Computed values

We ran r²SCAN with HSE06 band edges on copper substituting for magnesium in cubic magnesium phosphide (in the growth limit that most favours this defect) and found that its formation energy for EF in the middle of the band gap is 1.23 eV.